crystal, space group, system, method, remark, substitution energy [eV]
CdHg4Te5, I-4, "Sb substituting for Te (next to 4 Hg), 1 in 15", PET-OMat-S (machine-learned potential), -, 0.79
Sc2GeTe, "R3m, No. 160", "point defect Sb_Te, 1 out of 7", PBEsol, -, 1.00
VWGeSi3, "Amm2, No. 38", "point defect Hf_W, 1 out of 6", HSE06, -, 0.50
Pt5Se6Te4, "P-1, No. 2", "point defect Br_Se (site 2 of 3), 1 out of 12", rev-vdW-DF2, doubtful: it includes the strain energy of another functional's geometry, 0.31